First-principles data

HSE06 run on orthorhombic Sn2O(CN2) (Pccn) finished: calculated band-gap energy = 2.0 eV
HSE06 run on cubic BaCeO3 (Pm-3m) finished: calculated band-gap energy = 4.3 eV [measured: BaCeO3 (perovskite, Pnma): band gap 3.2 eV]